DFT results

Y₈As₃S₄ in C2/m, (001) surface plane by r²SCAN -> E_surf 0.71 J/m^2
PtSe in P4₂/mmc, (101) surface plane by RPBE (remark: on (101), C next to Pt, O to Se) -> dissociative adsorption barrier of gas-phase CO₂ (RPBE) 1.928 eV, RPBE dissociative adsorption energy of CO₂ (adjacent fragments) 1.52 eV, ETS for CO₂ dissociation in RPBE 1.93 eV
RbNbSBr₄ in C2 by HSE06+D3 -> heat of formation -1.24 eV/atom
Y₂Pt₃Cu in R-3m, (11-20) surface plane by r²SCAN -> E_surf 1.54 J/m^2